DFT results

Compound  Case  Functional  Remark  Result
the reaction H2O* → OH* + H* on Ir(111) precovered with 3.1 acac per nm²  1.61 nm² cell, acac: acetylacetonate  harmonic transition-state theory on rev-vdW-DF2  this method missed its lab check on clean surfaces' barriers; the layer rearranges into a lower form than its reference; the layer has a lower arrangement that the search missed; the barrier may be too high, as the path starts above the reactants' lowest state; counts from the reactant's rearranged layer; the top may be too high, as its layer is in a higher form than the reactant's; the search may have missed a lower arrangement of the layer  decadic logarithm of the forward rate coefficient in s⁻¹ at 200 °C 4.1; decadic logarithm of the forward rate coefficient in s⁻¹ at 300 °C 5.7; decadic logarithm of the forward rate coefficient in s⁻¹ at 400 °C 6.8
reaction (Cp)* → cyclo[CCHCHCHCH]* + H* on Al/Cu-terminated θ-CuAl2(101)  -  harmonic transition-state theory on RPBE//rev-vdW-DF2  -  decadic logarithm of the forward rate coefficient in s⁻¹ at 200 °C -0.1; decadic logarithm of the forward rate coefficient in s⁻¹ at 300 °C 2.2; decadic logarithm of the forward rate coefficient in s⁻¹ at 400 °C 3.8; log10 of the reverse rate constant in s⁻¹ at 300 °C, per site at unit coverages 4.4
the reaction H2O2* → OOH* + H* on Rh(111) precovered with 1.9 (Cp) per nm²  1.57 nm² cell  harmonic transition-state theory on optB88-vdW//rev-vdW-DF2  the same calculation in rev-vdW-DF2 missed its lab check on clean surfaces' barriers; may be too fast, as any rise to the separated fragments isn't counted; a reactant or product has no intact minimum; further bonds break past the saddle  decadic logarithm of the forward rate coefficient in s⁻¹ at 200 °C 8.7; decadic logarithm of the forward rate coefficient in s⁻¹ at 300 °C 9.5; decadic logarithm of the forward rate coefficient in s⁻¹ at 400 °C 10.0
the reaction HI* → H* + I* on Mo(110) precovered with 1.7 C6H6 per nm²  1.75 nm² cell  harmonic transition-state theory on rev-vdW-DF2  this method missed its lab check on clean surfaces' barriers  decadic logarithm of the forward rate coefficient in s⁻¹ at 200 °C 12.9; decadic logarithm of the forward rate coefficient in s⁻¹ at 300 °C 12.9; decadic logarithm of the forward rate coefficient in s⁻¹ at 400 °C 12.9; log10 of the reverse rate constant in s⁻¹ at 300 °C, per site at unit coverages -8.3
reaction Ru(cyclo[C(CHCH3)CHCHCHCH])(EtCp)* → Ru(EtCp)* + cyclo[C(CHCH3)CHCHCHCH]* on Ru(0001)  -  harmonic transition-state theory on rev-vdW-DF2  this method missed its lab check on barriers; an adsorbate's ring lies on the surface, and has nearly left its metal  decadic logarithm of the forward rate coefficient in s⁻¹ at 200 °C 12.1; decadic logarithm of the forward rate coefficient in s⁻¹ at 300 °C 12.3; decadic logarithm of the forward rate coefficient in s⁻¹ at 400 °C 12.5
the reaction Al(CH3)2* + NiCl2* → Al(CH3)2Cl* + NiCl* on Al-terminated Ni2Al3(10-11)  -  harmonic transition-state theory on RPBE//rev-vdW-DF2  the saddle is only one stage's, and another may be higher; DFT didn't follow the whole path  log₁₀(k1/s⁻¹), forward step, per site with θ = 1 for each adsorbed reactant, T = 200 °C 8.5; log₁₀(k1/s⁻¹), forward step, per site with θ = 1 for each adsorbed reactant, T = 300 °C 9.1; log₁₀(k1/s⁻¹), forward step, per site with θ = 1 for each adsorbed reactant, T = 400 °C 9.5; log10 of the reverse rate constant in s⁻¹ at 300 °C, per site at unit coverages 8.2
reaction H2O* + O* → 2 OH* on Si/Ti-terminated C54-TiSi2(131) (axes a < b < c)  -  harmonic transition-state theory on rev-vdW-DF2  this method missed its lab check on barriers  log₁₀(k1/s⁻¹), forward step, per site with θ = 1 for each adsorbed reactant, T = 200 °C 8.4; log₁₀(k1/s⁻¹), forward step, per site with θ = 1 for each adsorbed reactant, T = 300 °C 9.0; log₁₀(k1/s⁻¹), forward step, per site with θ = 1 for each adsorbed reactant, T = 400 °C 9.5; log10 of the reverse rate constant in s⁻¹ at 300 °C, per site at unit coverages 6.9
SiCl₄* ⟶ SiCl₃* + Cl* on a 9.0 nm⁻² Cl-precovered, Si-terminated CoSi₂(111) surface  periodic surface cell of 1.12 square nanometres  harmonic transition-state theory on r2SCAN+rVV10//rev-vdW-DF2  the same calculation in rev-vdW-DF2 missed its lab check on clean surfaces' barriers; the surface itself rearranges; the barrier may be too high, as the path starts above the reactants' lowest state; the saddle has no imaginary mode on a rigid slab; the layer rearranges into a higher form than its reference, and a lower one may exist; may include a further rebuilding of the surface; the saddle is mainly another motion than the bond's breaking; may be too fast, as any rise to the separated fragments isn't counted  decadic logarithm of the forward rate coefficient in s⁻¹ at 200 °C -30.9; decadic logarithm of the forward rate coefficient in s⁻¹ at 300 °C -23.5; decadic logarithm of the forward rate coefficient in s⁻¹ at 400 °C -18.2
the reaction cyclo[CH2CHCHCHCHCH]* → C6H6* + H* on Al/Ru-terminated RuAl(110)  -  harmonic transition-state theory on optB88-vdW//rev-vdW-DF2  the same calculation in rev-vdW-DF2 missed its lab check on barriers  decadic logarithm of the forward rate coefficient in s⁻¹ at 200 °C 7.7; decadic logarithm of the forward rate coefficient in s⁻¹ at 300 °C 8.7; decadic logarithm of the forward rate coefficient in s⁻¹ at 400 °C 9.4; log10 of the reverse rate constant in s⁻¹ at 300 °C, per site at unit coverages 4.2
NiCl₂* → NiCl* + Cl* on H-precovered Ni/Si-terminated NiSi(111) (2.6 H/nm²)  periodic surface cell of 1.16 square nanometres  harmonic transition-state theory on r2SCAN+rVV10//rev-vdW-DF2  the same calculation in rev-vdW-DF2 missed its lab check on clean surfaces' barriers; the layer rearranges into a higher form than its reference, and a lower one may exist; it may split as it lands  decadic logarithm of the forward rate coefficient in s⁻¹ at 200 °C 5.9; decadic logarithm of the forward rate coefficient in s⁻¹ at 300 °C 7.1; decadic logarithm of the forward rate coefficient in s⁻¹ at 400 °C 7.9